DFT results

Calculations on the Ti-Rh-Zn-Mg compound TiRh4Zn2Mg (space group P4/mmm) with DFT (PBEsol) yield a ΔEf of -0.61 eV per atom.
Calculations on Ge2STe (space group I-42d) with HSE06 hybrid DFT yield a cell volume per atom of 25.8 Å³/atom.
Calculations on Na2YSbO4 (space group P2/m) with r2SCAN meta-GGA yield an electron band mass of 0.47 m_0.
Calculations on Fe6ZnGe (space group P4/mmm) (-0.8% biaxial strain in the (001) plane) with SevenNet-0 (machine-learned potential) yield an elastic strain energy of 0.672 meV/atom and a ⟨σ∥⟩ (tension positive) of -1.115 GPa.
With r2SCANh, we obtain for bismuth rhodium iodide (BiRhI6) (space group C2) (-0.75% [100] uniaxial strain) a computed direct gap Eg,dir of 2.045 eV.
Calculations on the Pd-Cu-Zn compound PdCuZn2 (space group Fm-3m) with HISS yield a density of states N(E) averaged over approximately EF ± 0.2 eV of 0.241 states/eV per atom and an average Fermi velocity of 14.29 10⁵ m/s.
With r2SCAN meta-GGA, we obtain for Hg4S3Se (space group Pmn21) a lattice parameter a of 8.473 Å, a unit-cell parameter b of 7.338 Å, a cell parameter along the c axis of 6.922 Å, a calculated density of 7.543 g/cm³, an average nearest-neighbor distance ⟨dNN⟩ of 2.578 Å and a mean separation ⟨d⟩ between selenium and its 4 closest neighbors of 2.672 Å.
Calculations on HfMoS3Te (space group P3m1) with rVV10 (remark: without LO-TO splitting) yield a highest optical phonon frequency at Γ of 406 cm-1.
Calculations on silver mercury gallium sulfide (AgHg2GaS4) (space group I-42m) with r2SCAN+D3(BJ) (remark: doubtful) yield a ⟨ε∞⟩ of 7.906 and a long-wavelength refractive index n∞ averaged over polarisation directions of 2.812.
Calculations on zinc nickel antimonide (ZnNiSb2) (space group P-3m1) with DFT (PBEsol) yield a ΔEf of -0.16 eV per atom.
Calculations on RbAlPH (space group P6_3mc) with DFT (PBEsol) yield a bulk modulus K of 41 GPa.
Calculations on LiH (lithium hydride) (space group R3m) (-4.5% biaxial strain in (0001), no Poisson relaxation) with r2SCAN meta-GGA yield an elastic strain energy of 12.81 meV/atom and a ⟨σ∥⟩ (tension positive) of -6.082 GPa.
With HSE06 hybrid DFT, we obtain for cadmium tin selenide (Cd3SnSe4) (space group I-42m) a ΔEf of -0.58 eV per atom.
With PBEsol+DMFT, we obtain for Hf3VC4 (space group I4/mmm) (on the lattice of Hf3TaC4) a max. long-lived d moment (PM state) of 0.285 μB, a maximum instantaneous local moment of a d shell of 1.771 μB and a quasiparticle mass renormalization of 1.173.
With vdW-DF-C09, we obtain for lanthanum gold arsenide (LaAuAs) (space group P3m1) a ΔEf of -0.95 eV per atom.
With PET-MAD-S 1.6+D3(BJ) (machine-learned potential), we obtain for La2SSe2 (space group Immm) (remark: without LO-TO splitting) a highest optical phonon frequency at Γ of 238 cm-1.